Calculated properties

Q: What does MACE-MPA-0 (machine-learned potential) give for HfSiC2 (space group P63mc) (remark: doubtful: it relaxed to a cell whose proportions differ from the given one's by over 8%)?
A: The lowest Γ-point phonon frequency excluding acoustic modes (imaginary reported as negative) is 57.84 cm⁻¹.

Q: What does r²SCAN give for Al2 C3 Zr5 (space group R-3m, No. 166)?
A: The density of states N(E) averaged over approximately E_F ± 0.2 eV is 0.271 states/eV per atom.